Computed values

## monoclinic ZrO2 in P21/c, Nb on Zr's site next to Sc on Zr's site, charge -1, spin 1/2, about C1 symmetry, nucleus: Nb with 7 O at 1.96 to 2.31 Å, part of the defect and with the most spin
DD-PBE0 on HSE06 geometries results
remark: transition-metal guests' couplings missed their lab check; the orbital term is left out, and may be large
anisotropic hyperfine constant b of ⁹³Nb (A∥ = a + 2b): 109 MHz